First-principles data

* Cd1 O3 Zn2 (P3m1), neutral O vacancy defect (next to 4 Zn), 24-atom cell: PBE+D3(BJ) calculated largest eigenvalue gap in the neighborhood of the Fermi level 0.322 eV, calculated energy gap between occupied and unoccupied states 0.322 eV
* Ge2 Ta1, film, in (0001) orientation,, about 11 Å thick: PBE WF 4.29 eV
* Co1 W1 (P-6m2), (11-20) surface plane, 8.1 Å film: r2SCAN density of electronic states g(E) within roughly 0.2 eV on either side of the Fermi level 0.780 states/eV per atom, DOS spin polarization near E_F 9.83 %, highest spin magnetic moment among all atomic sites 1.630 Bohr magnetons
* Mo1 Se2 Te2 W1 (P-6m2), Ta-for-W substitution, 1 in 4: rev-vdW-DF2 substitutional energy -1.02 eV
* Bi2 S3 Sb2 Se1 Te2 (Cm): PBE+D3(BJ) electron band mass 0.16 m₀
* Al1 As1 Ga1 In2 Sb3 (Pmm2): LDA density ρ 5.420 g/cm³, mean nearest-neighbor separation 2.605 Å, lattice parameter along the a axis 4.355 Å, b 8.762 Å, c 6.155 Å, avg. distance from Sb to its 4 NNs 2.710 Å
* Mo1 W7 (C2/m), Ta-for-W substitution (site 3 of 4), 1 in 21: r2SCAN density of electronic states g(E) within roughly 0.4 eV on either side of the Fermi level 0.426 states/eV per atom
* In2O3 (C2/m), (100) surface, 5.8 Å film: PBE (remark: doubtful: it includes the strain energy of another functional's geometry) surface formation energy 0.62 J/m²
* rosiaite-type CaSb2O6, (11-20) surface plane, 10.6 Å film: r2SCAN+D4 electron affinity χ 4.98 eV
* Cu1 O3 Sr2 (Immm), (010) surface plane, 5.9 Å film: PBEsol density of electronic states g(E) within roughly 0.2 eV on either side of the Fermi level 0.338 states/eV per atom
* C6 Ti2 V1 Zr3 (C2/m): PBE density of electronic states g(E) within roughly 0.4 eV on either side of the Fermi level 0.265 states/eV per atom
* NaScHgCd (P4mm), neutral Sc-on-Cd antisite, 32-atom cell, from the pure elements: PET-MAD-S 1.6 (machine-learned potential) defect formation energy 0.86 eV